Compound & Symmetry & Case & Theory & Remark & Result \\
\hline
InAlBSb3 & Cm & (010) facet, 8.3 Å film & DFT-r2SCAN & - & E_vac − E_VBM 4.8 eV \\
ordered Hf2.5Ti1.5CN2 & P1 & - & PET-OMAD-S (machine-learned potential) & - & volume per atom 12 Å³/atom \\
Ta3B2 & P4/mbm & Na substituting for Ta (12-fold site), 1 in 18 & DFT-PBEsol & - & mean density of states in a window of roughly ±0.4 eV centred on E_F 0.324 states/eV per atom \\
Ag3GaAl2 & Pmmn & - & DFT-PBEsol & - & elastic Debye temperature θ_D 286.5 K \\
Al6AsP5 & R3 & - & PET-MAD-S 1.6+D3(BJ) (machine-learned potential) & - & ΔE_f -0.7 eV atom⁻¹ \\
K4MnBr6 & R-3c & neutral point defect V_Mn, 44-atom cell & r2SCAN+rVV10 & - & net μ_spin per cell 13 Bohr magnetons; maximum local spin moment 4.600 Bohr magnetons \\
CaHgI2 & R-3m & (11-20) facet, 19.7 Å film & DFT (LDA) & doubtful: it includes the strain energy of another functional's geometry & specific surface energy 0.2 J m⁻² \\
Ga2V2O7 & C2/m & (110) facet, 4.9 Å film & DFT-r2SCAN & - & mean nearest-neighbour (NN) spacing 1.803 Å; film thickness measured between the outermost atomic centers 3.979 Å; smallest interatomic separation 1.728 Å \\
In7GaSe8 & Cm & - & MACE-MPA-0+D3(BJ) (machine-learned potential) & - & G_Hill 15.34 GPa; polycrystalline Young's modulus (Hill) 38.89 GPa; ν_H 0.267 \\
BaCaAs2 & P-6m2 & - & PET-OMAD-S (machine-learned potential) & - & G_Hill 22.50 GPa; polycrystalline Young's modulus (Hill) 56.81 GPa; C11 67.67 GPa; C12 29.44 GPa; C13 24.37 GPa; C33 67.57 GPa \\
Y2MnSe4 & I41/amd & point defect In_Mn, 1 in 4 & r2SCAN+rVV10 & doubtful: the moment doesn't fit the electron count, so bands are partly filled on this k-mesh & net μ_spin per cell 14.89 Bohr magnetons; maximum local spin moment 4.487 Bohr magnetons \\
V2Se3 & P21/m & (010) facet, 8.2 Å film & DFT-PBEsol & - & specific surface energy 0.9 J m⁻² \\